Relaxed structures from a DFT study of Ga on As's site next to interstitial H in GaAs (F-43m)

They can include metastable forms and reference structures, such as a clean host or a free molecule. Learned potentials proposed many of the starting structures, and made any amorphous part.

A periodic cell (As107Ga109H, charge -1), relaxed in HSE06:
217
Lattice="0 0 -17.0037 17.0042 0 0 0 -17.0043 0" pbc="T T T"
Ga 16.993 -16.998 -16.997
Ga 0 -11.329 -17.001
Ga 14.128 -8.546 -16.995
Ga 5.676 -5.68 -16.999
Ga 11.345 -5.67 -17.001
Ga 5.662 -0.007 -16.996
Ga 16.973 -5.704 -16.939
H 1.869 -3.838 -16.844
As 1.414 -15.582 -15.586
As 7.08 -15.593 -15.585
As 12.737 -15.571 -15.589
As 4.249 -12.751 -15.586
As 9.903 -12.769 -15.587
As 15.585 -12.751 -15.587
As 12.718 -9.955 -15.582
As 1.415 -9.91 -15.587
As 7.101 -9.935 -15.59
As 15.522 -7.15 -15.591
As 4.283 -7.111 -15.581
As 9.921 -7.087 -15.587
As 7.09 -4.255 -15.586
As 12.762 -4.253 -15.586
As 4.252 -1.417 -15.554
As 9.921 -1.419 -15.586
As 15.56 -1.383 -15.579
Ga 1.256 -4.407 -15.402
Ga 14.154 -16.984 -14.177
Ga 5.664 -14.171 -14.169
Ga 11.328 -14.167 -14.169
Ga 17 -14.168 -14.165
Ga 2.831 -11.327 -14.172
Ga 8.506 -11.345 -14.169
Ga 14.167 -11.339 -14.165
Ga 5.688 -8.518 -14.178
Ga 11.334 -8.506 -14.165
Ga 17.001 -8.489 -14.163
Ga 2.87 -5.658 -14.197
Ga 8.505 -5.673 -14.165
Ga 14.185 -5.671 -14.163
Ga 0.014 -2.791 -14.195
Ga 11.345 -2.838 -14.171
Ga 8.502 -0.005 -14.168
Ga 5.668 -2.866 -14.146
Ga 2.803 -0.001 -14.146
As 4.249 -15.588 -12.752
As 9.917 -15.589 -12.752
As 7.083 -12.755 -12.752
As 1.416 -12.75 -12.752
As 4.252 -9.916 -12.753
As 15.587 -9.923 -12.75
As 1.444 -7.091 -12.753
As 12.75 -7.085 -12.75
As 9.922 -4.252 -12.752
As 15.583 -4.221 -12.755
As 7.084 -1.42 -12.752
As 12.756 -1.415 -12.752
As 15.583 -15.584 -12.747
As 12.749 -12.756 -12.749
As 9.916 -9.923 -12.75
As 7.087 -7.089 -12.748
As 4.274 -4.278 -12.72
As 1.391 -1.389 -12.716
Ga 0.003 -5.665 -11.367
Ga 2.834 -2.835 -11.351
Ga 0.001 -16.983 -11.309
Ga 2.832 -14.168 -11.334
Ga 8.501 -14.172 -11.337
Ga 14.168 -14.171 -11.333
Ga 5.664 -11.335 -11.34
Ga 11.336 -11.337 -11.334
Ga 17 -11.338 -11.331
Ga 2.82 -8.508 -11.332
Ga 8.502 -8.504 -11.334
Ga 14.171 -8.502 -11.336
Ga 5.688 -5.666 -11.312
Ga 11.335 -5.673 -11.331
Ga 8.504 -2.837 -11.334
Ga 14.165 -2.849 -11.332
Ga 5.665 -0.004 -11.334
Ga 11.338 -0.004 -11.339
As 1.417 -15.569 -9.899
As 7.084 -15.588 -9.921
As 12.751 -15.59 -9.918
As 4.251 -12.751 -9.919
As 9.917 -12.755 -9.919
As 15.583 -12.755 -9.914
As 1.415 -9.928 -9.91
As 7.082 -9.921 -9.919
As 12.753 -9.92 -9.918
As 4.251 -7.091 -9.918
As 9.917 -7.089 -9.914
As 15.593 -7.08 -9.929
As 1.415 -4.252 -9.929
As 7.102 -4.251 -9.901
As 12.745 -4.253 -9.911
As 4.248 -1.42 -9.918
As 9.921 -1.417 -9.919
As 15.581 -1.417 -9.917
Ga 5.669 -14.17 -8.506
Ga 11.336 -14.172 -8.502
Ga 17.001 -14.163 -8.491
Ga 2.833 -11.336 -8.501
Ga 8.501 -11.337 -8.503
Ga 14.169 -11.335 -8.5
Ga 5.665 -8.504 -8.502
Ga 11.338 -8.503 -8.501
Ga 17.002 -8.499 -8.506
Ga 2.831 -5.667 -8.509
Ga 8.509 -5.671 -8.492
Ga 14.175 -5.671 -8.506
Ga 0.001 -2.837 -8.508
Ga 5.669 -2.833 -8.501
Ga 11.338 -2.835 -8.501
Ga 2.835 0 -8.501
Ga 8.503 0 -8.505
Ga 14.168 -0.004 -8.501
As 4.254 -15.584 -7.088
As 9.919 -15.588 -7.085
As 15.583 -15.589 -7.084
As 7.085 -12.754 -7.086
As 12.752 -12.754 -7.085
As 1.415 -12.745 -7.087
As 4.251 -9.921 -7.083
As 9.919 -9.921 -7.085
As 15.586 -9.916 -7.087
As 1.417 -7.084 -7.086
As 7.084 -7.09 -7.085
As 12.756 -7.087 -7.087
As 4.25 -4.252 -7.087
As 9.928 -4.253 -7.088
As 15.589 -4.252 -7.085
As 1.416 -1.418 -7.086
As 7.088 -1.415 -7.088
As 12.751 -1.417 -7.082
Ga 5.671 -17.002 -5.673
Ga 2.836 -14.157 -5.682
Ga 8.502 -14.171 -5.669
Ga 14.168 -14.173 -5.667
Ga -0.002 -11.335 -5.672
Ga 5.668 -11.338 -5.667
Ga 11.337 -11.336 -5.667
Ga 2.833 -8.502 -5.668
Ga 8.501 -8.505 -5.668
Ga 14.174 -8.5 -5.666
Ga -0.001 -5.67 -5.663
Ga 5.665 -5.673 -5.67
Ga 11.339 -5.67 -5.672
Ga 2.835 -2.835 -5.667
Ga 8.518 -2.832 -5.683
Ga 14.171 -2.836 -5.666
Ga 11.336 -0.001 -5.666
Ga 17 -0.005 -5.669
As 1.41 -15.562 -4.279
As 7.086 -15.588 -4.252
As 12.753 -15.589 -4.251
As 4.252 -12.755 -4.251
As 9.919 -12.754 -4.252
As 15.583 -12.751 -4.256
As 1.417 -9.928 -4.26
As 7.084 -9.921 -4.252
As 12.754 -9.919 -4.253
As 9.923 -7.09 -4.257
As 7.113 -4.258 -4.282
As 12.745 -4.253 -4.259
As 4.257 -1.412 -4.258
As 9.918 -1.417 -4.25
As 4.247 -7.084 -4.247
As 15.586 -7.087 -4.247
As 1.419 -4.25 -4.247
As 15.589 -1.423 -4.246
Ga 2.833 -16.964 -2.874
Ga 5.714 -2.835 -2.878
Ga 5.67 -14.171 -2.833
Ga 11.336 -14.172 -2.834
Ga 17.002 -14.164 -2.837
Ga 2.836 -11.335 -2.835
Ga 8.501 -11.337 -2.835
Ga 14.172 -11.336 -2.834
Ga 0.012 -8.507 -2.837
Ga 5.666 -8.504 -2.833
Ga 11.338 -8.502 -2.834
Ga 2.822 -5.674 -2.818
Ga 8.511 -5.671 -2.838
Ga 14.167 -5.657 -2.836
Ga 11.339 -2.834 -2.834
Ga 16.999 -2.849 -2.818
Ga 8.503 0.001 -2.832
Ga 14.17 -0.004 -2.832
As 4.322 -4.252 -1.475
As 1.414 -1.352 -1.472
As 4.251 -15.587 -1.418
As 9.919 -15.588 -1.418
As 15.585 -15.581 -1.422
As 1.415 -12.75 -1.417
As 7.085 -12.755 -1.418
As 12.75 -12.753 -1.421
As 4.249 -9.919 -1.416
As 9.92 -9.923 -1.421
As 15.583 -9.92 -1.42
As 1.391 -7.09 -1.416
As 7.093 -7.088 -1.423
As 12.753 -7.09 -1.42
As 9.923 -4.253 -1.417
As 15.584 -4.28 -1.413
As 7.087 -1.417 -1.418
As 12.755 -1.421 -1.414
Ga 2.974 -2.697 -0.164
Ga 2.833 -14.169 0
Ga 8.492 -14.181 -0.002
Ga 14.168 -14.167 -0.002
Ga 11.315 -11.359 -0.001
Ga 5.668 -11.336 -0.001
Ga 2.832 -8.485 -0.004
Ga 8.507 -8.506 -0.002
Ga 8.505 -2.837 0.001
Ga 14.189 -2.838 -0.002
Ga 11.338 -0.002 -0.001
